Simulation summary

Cs₂TlCl₅ (space group No. 107), (100) surface plane, t_film = 11.6 Å
functional: DFT-r2SCAN
ionization energy: 7.51 eV

M-fergusonite lutetium niobate, (010) surface plane, t_film = 10.8 Å
functional: DFT-PBEsol
ionization energy: 7.18 eV

K₂CdSnS₄ (space group No. 5), (100) surface plane, t_film = 7.1 Å
functional: r²SCAN+D3(BJ)
ionization energy: 5.98 eV

GeGaSbSe (space group No. 156), isolated sheet, 2-layer
functional: MS1
remark: doubtful
ionization energy: 4.99 eV

In3GaP4 (space group I-42m), (100) surface, 5.8 Å film
functional: DFT-PBEsol
ionization energy: 5.21 eV

TaNbO5 (space group P21/m), (010) surface, 3.8 Å film
functional: DFT-r2SCAN
ionization energy: 7.06 eV

Sc2BiSbO8 (space group Cmmm), (010) surface, 3.5 Å film
functional: HISS
ionization energy: 8.02 eV

MgZn₂O₃ (space group No. 164), (10-10) surface plane, t_film = 10.4 Å
functional: TASK
ionization energy: 4.89 eV

RbNdS₂ (space group No. 166), (11-20) surface plane, t_film = 4.1 Å
functional: DFT-r2SCAN
ionization energy: 4.99 eV

YbMgGe (space group Pnma), (100) surface, 3.6 Å film
functional: DFT-r2SCAN
remark: doubtful
ionization energy: 2.42 eV

SrS, (001) film, about 15 Å thick, with Cd for the outermost Sr
functional: DFT-PBEsol
ionization energy: 6.06 eV

Pb₇Se₆Te (space group No. 12), (001) surface plane, t_film = 9.6 Å
functional: DFT (LDA)
ionization energy: 4.76 eV

ordered Cd₀.₅Zn₀.₅S (space group No. 26), (010) surface plane, t_film = 6.9 Å
functional: DFT-HSE06
ionization energy: 6.52 eV

AgOF, thin (010)-oriented layer, thickness t ≈ 10 Å (ordered-cell indices), Au substitution at the outermost Ag sites
functional: DFT-HSE06
ionization energy: 6.71 eV

calcium nitride hydride (Ca₂NH) (space group No. 166), (11-20) surface plane, t_film = 3.5 Å
functional: r²SCAN+rVV10
ionization energy: 2.69 eV

CuCo₂As₂O₈ (space group No. 2), (001) surface plane, t_film = 12.4 Å
functional: HISS
ionization energy: 8.99 eV

LaCrF₆ (space group No. 225), (001) surface plane, t_film = 4.2 Å
functional: PBEsol+U
ionization energy: 6.03 eV

Cs₂MnBr₆ (space group No. 225), (111) surface plane, t_film = 12.2 Å
functional: r²SCAN+rVV10
ionization energy: 6.30 eV

Cd₂HgSe₂Te (space group No. 8), (010) surface plane, t_film = 11.0 Å
functional: HISS
ionization energy: 6.16 eV

CdHg₄SeTe₄ (space group No. 44), (010) surface plane, t_film = 9.1 Å
functional: DFT-HSE06
ionization energy: 5.48 eV

vacancy-ordered double perovskite potassium hexachlorotitanate (space group No. 225), (111) surface plane, t_film = 22.5 Å
functional: DFT-r2SCAN
ionization energy: 7.06 eV

InAl₂P₂As (space group No. 8), (010) surface plane, t_film = 6.0 Å
functional: DFT-PBEsol
ionization energy: 5.47 eV

scheelite-type scandium vanadate (space group No. 88), (001) surface plane, t_film = 7.9 Å
functional: PBEsol+U
ionization energy: 7.76 eV

YAgOSe (space group No. 166), (11-20) surface plane, t_film = 9.9 Å
functional: r²SCAN+rVV10
ionization energy: 5.18 eV

B₂PSb (space group No. 160), (11-20) surface plane, t_film = 8.6 Å
functional: rev-vdW-DF2
ionization energy: 5.17 eV

YAgS₂ (space group No. 156), (11-20) surface plane, t_film = 10.0 Å
functional: r²SCAN+D3(BJ)-ATM
ionization energy: 5.24 eV

trirutile zinc tantalate, (001) surface plane, t_film = 13.7 Å
functional: DFT-HSE06
ionization energy: 8.33 eV

Sr₃SiCl₂ (space group No. 71), (100) surface plane, t_film = 12.2 Å
functional: DFT-PBEsol
ionization energy: 2.34 eV

AgCdAlTe3 (space group Cm), (010) surface, 4.4 Å film
functional: HISS+SOC
ionization energy: 5.98 eV

ordered Mg₀.₅Zn₀.₅Se (space group No. 31), (100) surface plane, t_film = 10.2 Å
functional: DFT (LDA)
ionization energy: 6.11 eV

ordered Si₀.₅Sn₀.₅ (space group No. 58), (110) surface plane, H-terminated 9.8 Å slab
functional: DFT-PBEsol
ionization energy: 4.73 eV

ordered CdSe₀.₅Te₀.₅ (space group No. 129), (100) surface plane, t_film = 4.2 Å
functional: DFT-r2SCAN
ionization energy: 4.96 eV